Simulation summary

1. cubic antiperovskite MgCNi3, -3.6% biaxial strain in the (001) plane: PW91 density of states within about 0.2 eV of the Fermi level 0.816 states/eV per atom, energy relative to the unstrained cell 35.00 meV/atom, mean in-plane stress, positive in tension -14.97 GPa
2. TiRuPtSi2 [I-4m2], on the lattice of ZrRuPtSi2: r2SCAN density of states within about 0.2 eV of the Fermi level 0.518 states/eV per atom, Drude plasma energy (mean over directions) 4.272 eV, Drude plasma energy (in the basal plane) 3.730 eV, Drude plasma energy (along c) 5.189 eV, resistivity times mean free path, ρλ (mean over directions) 12.97 10⁻¹⁶ Ω m², resistivity times mean free path, ρλ (in the basal plane) 16.05 10⁻¹⁶ Ω m²
3. fluorite-type AuIn2: LAK density of states within about 0.2 eV of the Fermi level 0.300 states/eV per atom, mean Fermi velocity 12.65 10⁵ m/s
4. Zr2HfCN2 [I4/mmm, No. 139], on the lattice of Ti2HfCN2: LDA density of states within about 0.2 eV of the Fermi level 0.231 states/eV per atom
5. Ni2Ga3 [P-3m1, No. 164], +1% biaxial strain in the (0001) plane: r2SCAN density of states within about 0.2 eV of the Fermi level 0.266 states/eV per atom, Drude plasma energy (mean over directions) 5.470 eV, Drude plasma energy (in the basal plane) 5.858 eV, Drude plasma energy (along c) 4.596 eV, resistivity times mean free path, ρλ (mean over directions) 13.51 10⁻¹⁶ Ω m², resistivity times mean free path, ρλ (in the basal plane) 11.91 10⁻¹⁶ Ω m²
6. Heusler ScNi2In: PBEsol density of states within about 0.2 eV of the Fermi level 0.612 states/eV per atom, mean Fermi velocity 4.894 10⁵ m/s, shear modulus (Hill average) 58.48 GPa, Young's modulus (Hill average) 153.3 GPa, elastic constant C11 184.0 GPa, elastic constant C12 110.5 GPa
7. alpha-nickel sulphide: PBEsol density of states within about 0.2 eV of the Fermi level 0.644 states/eV per atom, mean Fermi velocity 3.385 10⁵ m/s, Drude plasma energy (mean over directions) 4.648 eV, Drude plasma energy (in the basal plane) 3.989 eV, Drude plasma energy (along c) 5.744 eV, resistivity times mean free path, ρλ (mean over directions) 10.54 10⁻¹⁶ Ω m²
8. Pt2Al3 [P-3m1, No. 164]: PBE density of states within about 0.2 eV of the Fermi level 0.176 states/eV per atom
9. HfWRuC [P-6m2, No. 187], on the lattice of HfWAlC: PBE density of states within about 0.2 eV of the Fermi level 0.522 states/eV per atom
10. TiH2 [I4/mmm], on the lattice of ZrH2: LAK density of states within about 0.2 eV of the Fermi level 0.388 states/eV per atom, mean Fermi velocity 2.420 10⁵ m/s
11. WHfN2 [P-6m2, No. 187], on the lattice of WMoN2: PBE density of states within about 0.2 eV of the Fermi level 0.178 states/eV per atom, mean Fermi velocity 2.903 10⁵ m/s
12. Zr2Ni [I4/mcm, No. 140], at 1.5 GPa: LDA (VWN) density of states within about 0.2 eV of the Fermi level 1.015 states/eV per atom
13. hcp elemental cadmium, +1.5% biaxial strain in the (10-10) plane, other dimensions held: r2SCAN (remark: doubtful) density of states within about 0.2 eV of the Fermi level 0.228 states/eV per atom, energy relative to the unstrained cell 3.336 meV/atom
14. hexagonal Ag2O [P-3m1]: LDA density of states within about 0.2 eV of the Fermi level 0.604 states/eV per atom, mean Fermi velocity 4.077 10⁵ m/s
15. face-centered cubic gold: r2SCAN density of states within about 0.2 eV of the Fermi level 0.270 states/eV per atom, mean Fermi velocity 14.23 10⁵ m/s, shear modulus (Hill average) 18.22 GPa, Young's modulus (Hill average) 52.58 GPa, elastic constant C11 168.9 GPa, elastic constant C12 147.4 GPa; vs lab value: shear modulus 28 GPa (hard), Young's modulus 80 GPa, C11 186 GPa (single crystal, 298 K, adiabatic), C12 163 GPa (fcc, 298 K)
16. osbornite (titanium(III) nitride), +1% biaxial strain in the (110) plane: PBEsol density of states within about 0.2 eV of the Fermi level 0.412 states/eV per atom, mean Fermi velocity 7.160 10⁵ m/s, Drude plasma energy (mean over directions) 7.817 eV, resistivity times mean free path, ρλ (mean over directions) 6.023 10⁻¹⁶ Ω m², energy relative to the unstrained cell 3.452 meV/atom, mean in-plane stress, positive in tension 5.976 GPa; vs lab value: unstrained TiN (Fm-3m): plasma energy 7 eV
17. B11 ZrAg, at 9 GPa: RPBE density of states within about 0.2 eV of the Fermi level 0.548 states/eV per atom, mean Fermi velocity 5.068 10⁵ m/s
18. ZnIn2 [Fm-3m, No. 225]: PBE+SOC density of states within about 0.2 eV of the Fermi level 0.375 states/eV per atom
19. D022 titanium trialuminide, at 3 GPa: PBE density of states within about 0.2 eV of the Fermi level 0.425 states/eV per atom, mean Fermi velocity 4.705 10⁵ m/s
20. VZrCSi [P4/mmm], on the lattice of HfZrCSi: PBE density of states within about 0.2 eV of the Fermi level 0.723 states/eV per atom, mean Fermi velocity 2.840 10⁵ m/s, largest spin moment on one atom 0.000 μB, spin polarisation near the Fermi level 19.86 %
21. shandite-type Ni3Sn2S2 [R-3m, No. 166], -2.4% uniaxial strain along [0001]: r2SCAN density of states within about 0.2 eV of the Fermi level 0.407 states/eV per atom, energy relative to the unstrained cell 4.483 meV/atom, uniaxial stress, positive in tension -3.758 GPa
22. barium monosilicide [Cmcm, No. 63]: RPBE density of states within about 0.2 eV of the Fermi level 0.301 states/eV per atom, mean Fermi velocity 3.441 10⁵ m/s
23. YAg2B2C [I4/mmm, No. 139]: LDA density of states within about 0.2 eV of the Fermi level 0.245 states/eV per atom
24. Li2PdAl [F-43m, No. 216]: r2SCAN density of states within about 0.2 eV of the Fermi level 0.348 states/eV per atom, mean Fermi velocity 8.997 10⁵ m/s
25. diamond cubic elemental tin, -1% biaxial strain in the (001) plane: PBE density of states within about 0.2 eV of the Fermi level 0.060 states/eV per atom
26. B2 MgLa: r2SCAN density of states within about 0.2 eV of the Fermi level 1.032 states/eV per atom, mean Fermi velocity 3.539 10⁵ m/s, Drude plasma energy (mean over directions) 3.594 eV, resistivity times mean free path, ρλ (mean over directions) 15.88 10⁻¹⁶ Ω m²
27. hexagonal magnesium diboride, at 20 GPa: PBE density of states within about 0.2 eV of the Fermi level 0.218 states/eV per atom, mean Fermi velocity 8.712 10⁵ m/s
28. AgInSe2 [R-3m], on the lattice of NaInSe2: revPBE density of states within about 0.2 eV of the Fermi level 0.275 states/eV per atom, mean Fermi velocity 3.893 10⁵ m/s
29. YPd2Si2 [I4/mmm, No. 139]: LDA density of states within about 0.2 eV of the Fermi level 0.506 states/eV per atom
30. C15 HfZn2, +1.6% biaxial strain in the (001) plane, other dimensions held: revPBE density of states within about 0.2 eV of the Fermi level 1.155 states/eV per atom, energy relative to the unstrained cell 6.476 meV/atom, mean in-plane stress, positive in tension 3.651 GPa
31. NaPd [Fd-3m, No. 227]: AM05+SOC (remark: doubtful) density of states within about 0.2 eV of the Fermi level 0.379 states/eV per atom
32. ZrTiHf2N4 [I-4m2, No. 119]: r2SCAN density of states within about 0.2 eV of the Fermi level 0.346 states/eV per atom